{"formula": "Si", "case": "pair made of substitutional antimony and substitutional gold, energetically preferred configuration in each charge state", "xc": "r2SCAN", "relaxation volume (charge -1, Fermi level at the valence band top) [Å³]": 15.1, "relaxation volume (charge -1, Fermi level at the conduction band bottom) [Å³]": 17.9, "slope of the formation energy with tensile biaxial strain in the (001) plane (charge -1, Fermi level at the valence band top, minimum over orientations) [meV/%]": -158, "slope of the formation energy with tensile biaxial strain in the (001) plane (charge -1, Fermi level at the valence band top, maximum over orientations) [meV/%]": -94, "slope of the formation energy with tensile strain under uniaxial stress along [110] (charge -1, Fermi level at the valence band top, minimum over orientations) [meV/%]": -96, "slope of the formation energy with tensile strain under uniaxial stress along [110] (charge -1, Fermi level at the valence band top, maximum over orientations) [meV/%]": -19}
{"formula": "bare β-Si3N4(0001)", "case": "C atom (bonded to 3 C and N; C-C 1.53 Å, C-N 1.56 Å) of intact adsorbed SiH2(NHtBu)2, coverage 0.67 per nm²", "xc": "r²SCAN ΔSCF on r²SCAN+rVV10 geometries", "remark": "not checked against measurements; the surface is metastable, as it has a lower form; partly dissociated, with a bond stretched by over 18%; at best metastable, as a reacted form is lower", "core-level C 1s binding-energy shift (relative to C bonded to N and 3 C in gaseous SiH2(NHtBu)2) [eV]": 0.72, "initial-state part of the C 1s shift (relative to C bonded to N and 3 C in gaseous SiH2(NHtBu)2) [eV]": 1.81, "final-state (screening) part of the C 1s shift (relative to C bonded to N and 3 C in gaseous SiH2(NHtBu)2) [eV]": -1.09}
{"formula": "V_O–N complex near the a-HfO2/a-In2O3 interface", "case": "at a depth of 1.3 Å in amorphous In2O3 from interface 1", "xc": "r2SCAN", "remark": "one site in one model; shallow levels aren't counted; the passivant doesn't stay bonded at the defect; the defect moves or rebonds away from this site; includes a wider rearrangement of the stack; a more oxidized form may be more stable", "stable charge with the Fermi level at the VBM of amorphous In2O3 [e]": 5, "stable charge with the Fermi level at the CBM of amorphous In2O3 [e]": 4}
{"formula": "AlMe2(OiPr) adsorbed on a free monolayer of WSe2", "case": "coverage 0.66 per nm², intact", "xc": "r²SCAN+rVV10", "net Bader charge on the adsorbate [e]": -0.01, "vacuum level shift on adsorption [eV]": 0.09}
{"formula": "amorphous 3:2:1 indium-gallium-zinc oxide", "case": "O atom (of a hydroxyl; neighbours Ga at 1.86 Å (which has 4 O), In at 2.19 Å (6 O); H at 0.995 Å; 1.0 Å from the defect) at interstitial H (charge +1; as a hydroxyl; nearest metals Ga at 2.5 Å, In at 2.7 Å, Zn at 2.8 Å, Ga at 3.1 Å and In at 3.1 Å)", "xc": "r2SCAN", "remark": "such values missed their lab check; a learned potential made the glass; includes a lasting rearrangement of the glass; the sign means little, as η is near 1", "quadrupole coupling C_Q of ¹⁷O [MHz]": 5.85, "field-gradient asymmetry η": 0.83}
{"formula": "otherwise hydrogen-covered (0001) surface of AlN in its (2 × 2) reconstruction with nitrogen adatoms", "case": "reaction OH* + H* → H2O(g) (recombinative desorption) at an adatom and the nearest rest atom (N-H and Al-OH), surface supercell of 1.00 nm²", "xc": "rev-vdW-DF2//r²SCAN+rVV10", "remark": "r2SCAN+rVV10 missed its lab check on barriers; the saddle may be that of another motion", "activation barrier [eV]": 2.72}
{"formula": "reaction MoCp2* + H* → Mo(Cp)* + CpH* on Si-terminated hexagonal MoSi2(10-11)", "xc": "harmonic transition-state theory on r²SCAN+rVV10//rev-vdW-DF2", "remark": "the same calculation in rev-vdW-DF2 missed its lab check on barriers; the surface itself rearranges; the path may rise further; only an estimate, as no saddle converged", "log10 of the forward rate constant in s⁻¹ (200 °C, per site at unit coverages)": -3.6, "log10 of the forward rate constant in s⁻¹ (300 °C, per site at unit coverages)": -0.5, "log10 of the forward rate constant in s⁻¹ (400 °C, per site at unit coverages)": 1.6}
{"formula": "sapphire (Al2O3)", "case": "carbon atom occupying an aluminum lattice site, total magnetic moment 0 μB for q = -1 and 1 μB for q = -2, metastable configuration at q = -1", "xc": "HSE06 + one-dimensional multiphonon theory", "remark": "it has rearranged away from the named sites; one charge is never the lowest (negative U); one vibration describes it poorly; such values missed their lab check badly, and real capture can be far faster", "direct multiphonon capture cross-section at 300 K (electron capture at charge -1) [cm²]": 5.9e-18, "direct multiphonon capture cross-section at 150 K (electron capture at charge -1) [cm²]": 1.6e-18, "direct multiphonon capture cross-section at 450 K (electron capture at charge -1) [cm²]": 1.1e-17, "direct multiphonon capture coefficient at 300 K (electron capture at charge -1) [cm³/s]": 1.1e-10, "activation energy of the capture cross-section near 300 K (electron capture at charge -1) [eV]": 0.04}
{"formula": "amorphous In-Ga oxide (In:Ga = 2:1)", "case": "In atom (bonded to 5 O; 2.93 Å from the defect) at an O vacancy holding two H (charge +2; as one H on metal and a hydroxyl; the missing O was bonded to 1 In and 2 Ga; nearest metals Ga at 2.0 Å, Ga at 2.1 Å, In at 2.4 Å, In at 3.0 Å and Ga at 3.7 Å)", "xc": "HSE06 on r²SCAN geometries", "remark": "such values missed their lab check, which had only other elements; a learned potential made the glass", "quadrupole coupling C_Q of ¹¹⁵In [MHz]": 171}
{"formula": "aqueous [TeO2(HO2)2(OH)2]²⁻", "case": "octahedral, singlet, ligand bound by 2 O, protonated at O ×2; ligand, in any protonation state: peroxide", "xc": "ωB97M-V/SMD//B3LYP-D4 with 12 explicit outer waters", "total intrinsic atomic orbital charge on the outer waters [e]": -0.50}
{"formula": "surface step CH3* + O* → CH2* + OH* on the (100) face of iridium", "xc": "harmonic transition-state theory on rev-vdW-DF2", "remark": "this method missed its lab check on barriers", "log10 of the backward rate constant in s⁻¹ (300 °C, per site at unit coverages)": 3.8}
{"formula": "GaAs", "case": "titanium interstitial, net magnetization 2 μB (q = +2), 3 μB (q = +1)", "xc": "r2SCAN", "remark": "such barriers missed their lab check, and real ones can be far lower", "classical capture barrier from the configuration-coordinate curves (electron capture at charge +2) [eV]": 0.71, "Marcus capture barrier (electron capture at charge +2) [eV]": 0.69, "Marcus capture barrier (hole capture at charge +1) [eV]": 0.10}
{"formula": "regular As-As bond near the Al2O3/As-terminated GaAs(001) interface", "case": "1.0 Å into the GaAs from interface 1, the upper As-terminated (001) face of GaAs against Al2O3, total charge 0, reaction: among the atoms of As-As + HF, a step that breaks As-H and forms As-H", "xc": "r²SCAN+rVV10", "remark": "one path at one site in one model; not checked against measurements", "reaction energy (final less initial state) [eV]": 0.59}
{"formula": "MgO", "sg": "Fm-3m", "case": "Mn on Mg's site, charge +2, spin 3/2, about Oh symmetry, nucleus: O with 1 Mn at 1.93 Å and 5 Mg at 2.13 to 2.34 Å, 1.93 Å from the atom with the most spin, mean of 6 alike", "xc": "r²SCAN on HSE06 geometries", "quadrupole coupling eQVzz/h of ¹⁷O [MHz]": -4.33, "net spin on the atom (in its Voronoi cell) [electrons]": 0.018}
{"formula": "bare WC(0001), ending in W", "case": "ordered monolayer of the thiol C8H18S (R-SH → RS* + ½ H2, R = octyl), coverage 3.9 molecules nm⁻², 2 per surface cell", "xc": "rev-vdW-DF2", "remark": "this kind of calculation missed its lab check; such changes were mostly too negative", "change in work function on coating [eV]": -2.17}
{"formula": "reaction Rh(EtCp)(CO)2* → Rh(EtCp)(CO)* + CO* on Rh(111) precovered with 10.2 H per nm²", "case": "A = 1.57 nm²", "xc": "harmonic transition-state theory on optB88-vdW//rev-vdW-DF2", "remark": "the same calculation in rev-vdW-DF2 missed its lab check on clean surfaces' barriers; may be too fast, as any rise to the separated fragments isn't counted", "log10 of the forward rate constant in s⁻¹ (200 °C)": 13.0, "log10 of the forward rate constant in s⁻¹ (300 °C)": 13.0, "log10 of the forward rate constant in s⁻¹ (400 °C)": 13.0, "log10 of the reaction probability per collision from the gas (300 °C, if the layer doesn't block it)": 0.0}